Calculated properties

When the reaction Al(N(CH3)2)3* → Al(N(CH3)2)2* + N(CH3)2* on Al/Ni-terminated NiAl(110) precovered with 1.2 iPr-amd per nm² (1.64 nm² cell, iPr-amd: N,N'-diisopropylacetamidinate) is calculated with rev-vdW-DF2, the d_TS(Al-N), breaking bond is 3.15 Å, the modulus of the imaginary harmonic frequency of the transition structure on a rigid slab is 102 cm^-1, the net Bader charge on the adsorbate in the activated complex is -0.40 e and the ZPE correction to E_a,fwd is -0.03 eV.

We ran RPBE//rev-vdW-DF2 on the reaction Cu(hfac)2* + O* → Cu(hfac)* + CF3C(O)2CHC(CF3)O* on Cu(111) (hfac: hexafluoroacetylacetonate) (remark: only an estimate, as no saddle converged) and found that its barrier height from the separately adsorbed reactants is 1.77 eV.